First-principles data

formula, space group, system, functional, remark, result
Ag3BiTe4, "P-1, triclinic", -, r²SCANh, -, calculated E_gap 0.41 eV
Sc2In4O9, P-3c1, -, "the study of doping limits (r²SCAN, against HSE06's band edges)", -, "n-type Fermi-level pinning position below the conduction band edge -0.52 eV; p-type dopability limit above the valence band edge 0.85 eV; lower of the two doping limits, each measured into the gap from its band edge -0.52 eV"
La7Ga16ZrO36, P1, -, r2SCAN, the magnetic order is undecided, maximum local magnetic moment 0.08 μ_B; saturation magnetization 0.02 T
MgZr2Cu, P4mm, (102) surface, r2SCAN, -, surface energy per unit area 1.53 J/m²
CdMg2Se2Te, "Cmc2_1, orthorhombic", -, evGW0 from r²SCAN, -, evGW0 direct band gap 3.60 eV
Al4BaSe7 (210) surface, "Pmn2_1, orthorhombic", -, r2SCAN, -, surface energy per unit area 0.49 J/m²
BiEr5Pt2, "I4/mcm, tetragonal", -, r²SCAN+rVV10, -, ρ 12.05 g/cm3; energy relative to competing phases 8 meV atom⁻¹; density of states at the Fermi energy 0.69 per eV per atom
LuPd2Ge, Pnma, (101) surface, r2SCAN, "on (101), S next to Lu, H to Pd", r2SCAN H2S* dissociation barrier 0.02 eV; TS energy for H2S bond scission calculated with the r2SCAN meta-GGA -0.902 eV
NdPd3S4, "Pm-3n, cubic", -, "r²SCAN, for its lowest face", -, surface formation energy per unit area 0.81 J/m²; work function Φ 5.00 eV
GaGe3La2Pd4, "P4mm, tetragonal", -, r2SCAN, -, net magnetic moment μ 0.00 μ_B/atom
La2OS2, "P2_1/c, monoclinic", -, HSE06, -, mean atomic volume 22.6 Å^3/atom
Cu3LaSe3 (11-22) surface, "P-31m, trigonal", -, r2SCAN, -, surface energy per unit area 0.42 J/m²